## Pu4Sb3P (space group Pm-3m)
DFT-HSE06 results
remark: doubtful: it includes the strain energy of another functional's geometry
mixing energy relative to PuSb and PuP in the Fm-3m structure: -121.2 meV per atom